Crystal; Space group; Theory; Result
Sr3Rh3As2; Pnma, No. 62; DFT (r2SCAN); computed band gap E_g 0.00 eV
C13H13FO4; P2_1, No. 4; r²SCAN with spin–orbit coupling; r2SCAN band gap with spin-orbit coupling 4.52 eV
Pa2PoO7; R-3m, No. 166; r²SCAN with spin–orbit coupling; "SOC-induced valence-band spin splitting 0.00 meV; valence-band spin-splitting constant 0.00 eV Å; conduction-band spin splitting 0.00 meV; spin-splitting parameter α of the conduction band 0.00 eV Å"
Pr2SiO4(CN2); P-1, No. 2; DFT (r2SCAN); "average Bader charge of Pr 2.28 e; average Bader charge of Si 3.30 e; average Bader charge of C 1.74 e; average Bader charge of O -1.59 e; average Bader charge of N -1.63 e"
Ti3Ni4Bi4; I-42m, No. 121; DFT (r2SCAN); "G-modulus 55.0 GPa; elastic modulus (E) 141 GPa; Poisson's coefficient ν 0.28; theoretical density 9.36 g cm⁻³; modulus of hydrostatic compression 109 GPa; universal anisotropy index A^U 0.00"
FeTe2 (iron ditelluride); Pa-3, No. 205; DFT (r2SCAN); "3d-projected electron count per Fe site in the occupied bands 6.6; occupied Fe 3d band center relative to the Fermi level -3.11 eV; 5s-projected electron count per Te site in the occupied bands 1.9; occupied Te 5s band center relative to the Fermi level -11.81 eV; 5p-projected electron count per Te site in the occupied bands 4.4; occupied Te 5p band center relative to the Fermi level -3.53 eV"
K2GeSeS2; P-1, No. 2; r²SCAN+rVV10 shifted to the HSE06 gap; "static index of refraction (electronic only) 2.01; high-frequency dielectric constant 4.02; RI at 589 nm 2.08; birefringence Δn at long wavelengths 0.157; birefringence at 589 nm 0.184; Abbe number (ν_d) 17"
MgZn2-type TmRu2; -; DFT (r2SCAN); "real part of the dielectric constant at a wavelength of 633 nm -7.4; imaginary dielectric function ε_2(633 nm) 36"
BaLu2O4; Pnma; DFT (r2SCAN); "elastic stiffness constant C11 217 GPa; elastic stiffness constant C12 72.2 GPa; elastic stiffness constant C13 90.0 GPa; elastic stiffness constant C22 280 GPa; elastic stiffness constant C23 89.0 GPa; elastic stiffness constant C33 222 GPa"
Pb3SnBr6Cl2; C2/m, No. 12; r²SCAN+rVV10; "6s-projected electron count per Pb site in the occupied bands 2.0; DOS-weighted average of E − E_VBM over occupied Pb 6s states -6.98 eV; 6p-projected electron count per Pb site in the occupied bands 1.3; 5s-projected electron count per Sn site in the occupied bands 2.0; DOS-weighted average of E − E_VBM over occupied Sn 5s states -4.93 eV; 5p-projected electron count per Sn site in the occupied bands 1.4"
Sc6Sb3TeSe2; C2/m; DFT (r2SCAN); Fermi-level DOS including spin-orbit effects 0.49 per eV per atom
Sr2Rh2Zn15; R-3m, No. 166; DFT (r2SCAN); "Fermi-level DOS projected onto Sr 4d orbitals (per eV per Sr atom) 0.73; Fermi-level DOS projected onto Rh 4d orbitals (per eV per Rh atom) 0.71; Fermi-level DOS projected onto Zn 3d orbitals (per eV per Zn atom) 0.009"